r2SCAN-D4//ωB97X-D3(BJ) gives the gas-phase dissociative electron attachment e⁻ + ZnFCl → ZnF + Cl⁻ (remark: not checked against measurements) a thermochemical threshold at 0 K of 0.78 eV. RPBE//rev-vdW-DF2 gives the dissociation of adsorbed CH3C(C)CH2 into adsorbed CH3CC and CH2 on the Al-terminated Al3Ta(110) surface (remark: not checked against measurements) a reaction energy at infinite separation of the adsorbed species of 0.28 eV. CCSD(T)//ωB97X-D3(BJ) gives the gas-phase dissociative electron attachment e⁻ + Si(SiMe3)Cl2 → SiCl2 + SiMe3⁻ (remark: not checked against measurements) a thermochemical threshold at 0 K of 0.85 eV. ωB97M-V//ωB97X-D3(BJ) predicts that the gas-phase dissociative ionization e⁻ + SiH2Et → SiH2⁺ + C2H5 + 2 e⁻ (remark: not checked against measurements) has a thermochemical threshold at 0 K of 11.52 eV. ωB97M-V//r2SCAN+rVV10 predicts that the reaction EtSH → SEt* + H* (by S-H scission; EtSH = ethanethiol) on amorphous Al2O3 with 7.2 OH/nm² (A = 1.11 nm² per cell) (remark: r2SCAN+rVV10 missed its lab check on barriers; one patch of a glass that a learned potential made; the slab has a lower form) has an activation barrier from the adsorbed state of 0.80 eV and a transition-state energy relative to the separated reactants of -0.06 eV. r2SCAN+rVV10 predicts that a free-standing (110) film of 8 cation layers cut from monoclinic (P21/c) HfO2 (at -1.5% biaxial strain, bare) (remark: not checked against measurements) has an average nearest-neighbour bond length in cation plane 1 counted inwards from the surface (mean of upper and lower faces) of 2.053 Å, an average nearest-neighbour bond length in cation plane 2 counted inwards from the surface (mean of upper and lower faces) of 2.112 Å, an average nearest-neighbour bond length in cation plane 3 counted inwards from the surface (mean of upper and lower faces) of 2.109 Å and an average nearest-neighbour bond length in cation plane 4 counted inwards from the surface (mean of upper and lower faces) of 2.114 Å. CCSD(T)//PBE0-D3(BJ) gives the gas-phase reaction SnBr2 → SnBr + Br (remark: spin-orbit coupling is treated only roughly) a bond dissociation enthalpy, ΔH_298 of 318.3 kJ/mol. rev-vdW-DF2 predicts that CH3CN(ads) on TiN(100) with N/Ti termination (remark: this method missed its lab check) has an energy of adsorption (negative = exothermic) of -0.68 eV and a formation energy w.r.t. CH4(g) + NH3(g) + H2(g) of 2.72 eV.